Computed values

We ran r2SCAN on amorphous Co45B34Fe21 (remark: a learned potential made the glass) and found that its mass density (ρ) is 7.63 g/cm³.

When a-Hf$_{0.57}$Al$_{0.43}$O$_{1.276}$N$_{0.339}$ is calculated with r2SCAN+rVV10 (remark: a learned potential made the glass; this method failed its lab check; its conductivities tend to be low), the harmonic (Allen-Feldman) thermal conductivity at 100 K is 0.364 W m⁻¹ K⁻¹, the harmonic (Allen-Feldman) thermal conductivity at 150 K is 0.525 W m⁻¹ K⁻¹, the harmonic (Allen-Feldman) thermal conductivity at 200 K is 0.656 W m⁻¹ K⁻¹, the harmonic (Allen-Feldman) thermal conductivity at 250 K is 0.756 W m⁻¹ K⁻¹, the harmonic (Allen-Feldman) thermal conductivity at 400 K is 0.927 W m⁻¹ K⁻¹ and the harmonic (Allen-Feldman) thermal conductivity at 500 K is 0.982 W m⁻¹ K⁻¹.